Task: estimate the optB88-vdW//rev-vdW-DF2 result for loss of one H atom from adsorbed CH2NH2 to the surface, forming CH2NH* and H*, on Al-terminated RuAl(100) (remark: the same calculation in rev-vdW-DF2 missed its lab check).
Answer: barrier height from the adsorbed reactant to the transition state 1.07 eV

Q: What does RPBE//rev-vdW-DF2 give for the reaction Zr(CH3)(Cp)* → Zr(CH3)* + (Cp)* on Si-terminated ZrSi2(021) (axes c < a < b)?
A: The barrier height from the adsorbed reactant to the transition state is 1.96 eV.